First-principles data

O-precovered Ru(0001) (θ = 0.25 ML, hcp hollows, 2×2 structure), tricarbonyl(trimethylenemethane)ruthenium adsorbed on a full inhibitor layer of aniline (bound by aniline → C6H6N* + ½ H2; 4.0 per nm²), less one molecule per cell,, supercell area 1.76 nm², p_gas = 10 Pa
functional: transition-state theory on optB88-vdW//r²SCAN+rVV10
remark: not checked against measurements; with estimated vibrations
log10 of the equilibrium fractional coverage by the intact molecule at 250 °C, ignoring reactions: -3.5

a-SiO2 with an OH site density of 4.1 sites/nm², reaction [C4H12NSi]* + RuCpEt(CO)2 → [C4H12NSi]Ru(C5H5)Et(CO)* + CO (RuCpEt(CO)2 = dicarbonyl(cyclopentadienyl)(ethyl)ruthenium) at a full inhibitor layer of bis(dimethylamino)dimethylsilane (bound by SiMe2(NMe2)2 + H* → SiC4H12N* + C2H7N; 2.1 per nm²), supercell area 1.45 nm², p_gas = 10 Pa
functional: transition-state theory on optB88-vdW//r²SCAN+rVV10
remark: not checked against measurements; from a constrained structure, not a true saddle; one patch of a glass that a learned potential made; the slab has a lower form; with estimated vibrations
log10 of the site-normalized net reaction rate in s⁻¹ at 150 °C, with competing channels neglected: -20.3
log10 of the site-normalized net reaction rate in s⁻¹ at 250 °C, with competing channels neglected: -16.7
log10 of the site-normalized net reaction rate in s⁻¹ at 350 °C, with competing channels neglected: -14.2

Si0.5Ge0.5(100)-(2×1) with the dangling bond of each dimer atom saturated by one H, reaction Si-H* + GeCl4 → Si-Cl* + GeHCl3, in-plane cell area 1.22 nm²
functional: r²SCAN+rVV10
remark: not checked against measurements; one random arrangement of the alloy
E(adsorbed products) − E(separated reactants): -0.69 eV
reaction energy from the separated reactants to the separated products: -0.40 eV
desorption energy of the gaseous by-product: 0.29 eV

clean Cu(111) surface, reaction C6H9* + H2O → BuCCH + OH* at a full inhibitor layer of 1-hexyne (bound by BuCCH → C6H9* + ½ H2; 6.1 per nm²), in-plane cell area 1.48 nm²
functional: optB88-vdW//r²SCAN+rVV10
remark: r2SCAN+rVV10 missed its lab check on layers' densities and losses; includes a rearrangement of the surface
activation barrier from the adsorbed state: 0.91 eV

a-HfO2 with an OH site density of 6.7 sites/nm², reaction [C2H3O2]* + Hf(NO3)4 → NO3* + [C2H3O2]Hf(NO3)3* at a full inhibitor layer of acetic acid (bound by AcOH + OH* → C2H3O2* + H2O; 6.7 per nm²), less one molecule per cell,, in-plane cell area 1.19 nm²
functional: r²SCAN+rVV10
remark: not checked against measurements; from a constrained structure, not a true saddle; one patch of a glass that a learned potential made
transition-state level, with the zero of energy at the separated reactants: -0.01 eV
activation barrier from the adsorbed state: 1.63 eV

clean W(110) surface, tetraisopropoxohafnium adsorbed on a full inhibitor layer of butanethiol (bound by BuSH → C4H9S* + ½ H2; 6.1 per nm²), in-plane cell area 1.48 nm²
functional: transition-state theory on optB88-vdW//r²SCAN+rVV10
remark: not checked against measurements; with estimated vibrations
lg(k_des/s⁻¹), molecular desorption, T = 150 °C: 9.1
lg(k_des/s⁻¹), molecular desorption, T = 250 °C: 11.2
lg(k_des/s⁻¹), molecular desorption, T = 350 °C: 12.6

a-Al2O3 with an OH site density of 7.2 sites/nm², reaction O-H* + MoF6 → O-MoF5* + HF at a full inhibitor layer of butylphosphonic acid (bound by BuPO3H2 + OH* → PC4H10O3* + H2O; 5.4 per nm²), supercell area 1.11 nm², p_gas = 10 Pa
functional: transition-state theory on r²SCAN+rVV10
remark: not checked against measurements; from a constrained structure, not a true saddle; one patch of a glass that a learned potential made; the final products' energy is unknown; the reference layer relaxed to a lower form; the slab has a lower form; with estimated vibrations
log10 of the site-normalized net reaction rate in s⁻¹ at 250 °C, with competing channels neglected: -44.2
log10 of the site-normalized net reaction rate in s⁻¹ at 400 °C, with competing channels neglected: -34.5
log10 of the site-normalized net reaction rate in s⁻¹ at 550 °C, with competing channels neglected: -28.3

bare TiN(100) surface, MoO2Cl2 adsorbed on a full inhibitor layer of butanethiol (bound by BuSH → C4H9S* + ½ H2; 5.6 per nm²), supercell area 1.78 nm², p_gas = 10 Pa
functional: transition-state theory on rev-vdW-DF2//r²SCAN+rVV10
remark: not checked against measurements; the reference layer relaxed to a lower form; with estimated vibrations
log10 of the equilibrium fractional coverage by the intact molecule at 400 °C, ignoring reactions: -11.0

amorphous WO3 with 4.1 OH per nm² (a model of tungsten's native oxide), carrying the product of O-H* + Ru(acac)3 → O-Ru(acac)2* + Hacac, reaction Ru(acac)2* + H2 → RuH(acac)* + Hacac, 1.46 nm² cell
functional: r²SCAN+rVV10
remark: not checked against measurements; an approximate top, which may be no true saddle; an unconfirmed saddle; one patch of a glass that a learned potential made; the precursor's own reaction is doubtful
activation barrier from the adsorbed state: 1.44 eV
transition-state level, with the zero of energy at the separated reactants: 1.34 eV

amorphous MoO3 with 4.1 OH per nm² (a model of molybdenum's native oxide), reaction O-H* + MoO2Cl2 → O-MoO2Cl* + HCl at a full inhibitor layer of acetic acid (bound by AcOH + OH* → C2H3O2* + H2O; 4.1 per nm²), less one molecule per cell,, 1.46 nm² cell
functional: ωB97M-V//r²SCAN+rVV10
remark: not checked against measurements; a structure isn't fully relaxed; one patch of a glass that a learned potential made; the reference layer relaxed to a lower form
reaction energy from the separated reactants to the separated products: -0.19 eV

Si(110), with one H on each top Si atom versus amorphous SiO2 with 4.1 OH per nm², initial uptake of tricarbonyl(trimethylenemethane)ruthenium with no inhibitor, precursor at 10 Pa
functional: transition-state theory on ωB97M-V//r²SCAN+rVV10 (no better than guessing on published processes)
remark: r2SCAN+rVV10 missed its lab check on sticking probabilities; first steps on ideal surfaces, not a film's selectivity; one patch of a glass that a learned potential made; the limits are for a further step that takes 1 s or no time; the reference surface relaxed to a lower form; the slab has a lower form; this approach missed its lab check on selectivity
lower limit of log10 of the uptake rate on Si(110) terminated with H divided by that on SiO2 at 350 °C: -7.8
upper estimate of the decadic logarithm of the uptake-rate ratio of H-terminated Si(110) to SiO2 at 350 °C: -5.0

native cobalt oxide, modelled as wurtzite CoO(0001) with 5.7 bridging OH/nm², reaction [C4H9O3P]* + MoCl5 → Cl* + [C4H9O3P]MoCl4* at a full inhibitor layer of butylphosphonic acid (bound by BuPO3H2 → PC4H10O3* + H*; 2.8 per nm²), less one molecule per cell,, in-plane cell area 1.40 nm²
functional: optB88-vdW//r²SCAN+rVV10
remark: not checked against measurements; a lower path may exist; from a constrained structure, not a true saddle; its electronic state is in doubt; the reference layer relaxed to a lower form; the top may be a constrained point on the way into the layer; this method nearly closes the oxide's gap
transition-state level, with the zero of energy at the separated reactants: -0.85 eV

Si(100)-(2×1):Cl with one Cl per dimer atom, bis(cyclopentadienyl)ruthenium adsorbed, in-plane cell area 1.18 nm²
functional: optB88-vdW//r²SCAN+rVV10
remark: not checked against measurements
adsorption energy of the intact molecule, negative when bound: -0.68 eV

a-InGaZnO4 with an OH site density of 6.9 sites/nm², reaction O-H* + Hf(NEtMe)4 → O-Hf(NEtMe)3* + HNEtMe (Hf(NEtMe)4 = tetrakis(ethylmethylamido)hafnium), supercell area 2.33 nm², p_gas = 10 Pa
functional: transition-state theory on HSE06-D3(BJ)//r²SCAN+rVV10
remark: r2SCAN+rVV10 missed its lab check on sticking probabilities; one patch of a glass that a learned potential made; other bonds change too; the slab has a lower form
log kb (base 10, backward reaction, s⁻¹) at 250 °C: 7.4
log10 of the reactive uptake coefficient at 250 °C: 0.0

amorphous TiO2 carrying chemisorbed O-Mo(PhEt)(PhEt·H)* (from Mo(PhEt)2 + O-H*, H added to one PhEt), 4.1 OH per nm², H2 adsorbed, in-plane cell area 1.46 nm²
functional: rev-vdW-DF2//r²SCAN+rVV10
remark: not checked against measurements; one patch of a glass that a learned potential made; the precursor's own reaction is doubtful
adsorption energy of the intact molecule, negative when bound: -0.09 eV

clean Pt(111) surface, tricarbonyl(trimethylenemethane)ruthenium adsorbed on a full inhibitor layer of acetic acid (bound by AcOH → C2H3O2* + ½ H2; 7.2 per nm²), in-plane cell area 1.67 nm²
functional: r²SCAN+rVV10
closest O···H contact, O of the molecule to H of an inhibitor: 2.69 angstrom
elevation of the precursor's Ru above the highest non-hydrogen atom of the undisturbed layer: 4.1 angstrom
adsorbate net charge from Bader analysis: -0.02 e